MoAs [P-6m2] was studied in PBEsol, where its density of states within about 0.4 eV of the Fermi level equals 0.465 states/eV per atom. Within r²SCAN, Pd substituting for Ag in AgInGa5 [P4/mmm] (1 in 8) is found to have a density of states within about 0.4 eV of the Fermi level of 0.329 states/eV per atom. Within r²SCAN+rVV10, a neutral Pd monovacancy (site 1 of 5) in MgMnPd$_{14}$ [#123] (32-site supercell) is found to have a density of states within about 0.4 eV of the Fermi level of 0.981 states/eV per atom, a spin polarisation near the Fermi level of -14.74 % and a largest spin moment on one atom of 4.283 μB. Al$_{6}$CuRu$_{7}$ [#123] was studied in BEEF-vdW, where its density of states within about 0.4 eV of the Fermi level equals 0.903 states/eV per atom. Within HSE06, substitutional Ga on the B site in B$_{2}$Pt$_{3}$ [#167] (on 1 of 16 sublattice sites) is found to have a density of states within about 0.4 eV of the Fermi level of 0.118 states/eV per atom. Co$_{6}$Ir$_{6}$Mo$_{3}$Nb [#44] was studied in PBEsol, where its density of states within about 0.4 eV of the Fermi level equals 0.795 states/eV per atom, its spin polarisation near the Fermi level equals 3.17 %, its largest spin moment on one atom equals 0.538 μB and its energy of mixing from Mo2Ir3Co3 and Nb2Ir3Co3 in the P-6m2 structure equals -0.767 meV/atom. Substitutional Cd on the Ru site in L12 NbRu$_{3}$ (on 1 of 24 sublattice sites) was studied in PBEsol, where its density of states within about 0.4 eV of the Fermi level equals 1.027 states/eV per atom. Within r²SCAN, Se substituting for Te in La2NTe [Cccm] (1 in 8) is found to have a density of states within about 0.4 eV of the Fermi level of 0.512 states/eV per atom. Substitutional Cd on the Ga site in Ga$_{3}$U [#221] (on 1 of 24 sublattice sites) was studied in LDA+SOC, where its density of states within about 0.4 eV of the Fermi level equals 1.475 states/eV per atom, its net spin moment of the cell equals 0.032 μB, its largest spin moment on one atom equals 1.528 μB and its largest orbital moment on one atom, in size equals 1.795 μB. La2Pt4CuSi3 [C222] was studied in vdW-DF3-opt1, where its density of states within about 0.4 eV of the Fermi level equals 0.533 states/eV per atom. Within r²SCAN+rVV10, substitutional Pd on the Ta site in Si$_{2}$Ta [#151] (on 1 of 9 sublattice sites) is found to have a density of states within about 0.4 eV of the Fermi level of 0.282 states/eV per atom. Within r²SCAN, In$_{3}$La$_{3}$NiPt$_{2}$ [#189] is found to have a density of states within about 0.4 eV of the Fermi level of 0.662 states/eV per atom. Ag$_{2}$Cu$_{5}$Ni [#160] was studied in r²SCAN, where its density of states within about 0.4 eV of the Fermi level equals 0.429 states/eV per atom, its spin polarisation near the Fermi level equals -23.95 % and its largest spin moment on one atom equals 0.383 μB. Within PBEsol, Zn substituting for Al (next to 4 Al, 2 Nb and 6 Ti) in Ti5NbAl6 [Immm] (1 in 18) is found to have a density of states within about 0.4 eV of the Fermi level of 0.813 states/eV per atom. A neutral Se monovacancy (site 1 of 2) in As$_{2}$Sc$_{6}$Se$_{3}$Si [#12] (36-site supercell) was studied in r²SCAN, where its density of states within about 0.4 eV of the Fermi level equals 0.353 states/eV per atom. Co substituting for Fe (site 4 of 5) in MnFe5Ni [R3m] (20% Co) was studied in r²SCAN+rVV10, where its density of states within about 0.4 eV of the Fermi level equals 0.798 states/eV per atom, its spin polarisation near the Fermi level equals -60.23 %, its net spin moment of the cell equals 17.21 μB and its largest spin moment on one atom equals 3.375 μB.